Simulation summary

DFT (r2SCAN) predicts that NaMg$_4$As$_3$ in R$\bar{3}$m, No. 166 has a volume of 23.1 Å³/atom.